{"compound": "N replacing O near the interface of SiO₂ on the polar GaN surfaces", "system": "N-face (0001̄) GaN/a-SiO₂ interface 2, site 6.0 Å into the SiO₂, bonded to 2 Si", "method": "HISS", "remark": "one site in one model; a metastable level in HSE06; the same calculation in HSE06 missed its lab check", "transition level above valence band of GaN (+1/0) [eV]": 0.81}
{"compound": "Si on Ga's site with added H near the interface of Al2O3 on GaN(0001)", "system": "0.9 Å deep in GaN, interface 1, Ga-face (0001) GaN/Al₂O₃", "method": "r²SCAN", "remark": "one site in one model; one charge is only metastable; the passivant doesn't stay bonded at the defect; the same calculation in HSE06 missed its lab check", "transition level above valence band of GaN (+2/+1) [eV]": 3.51}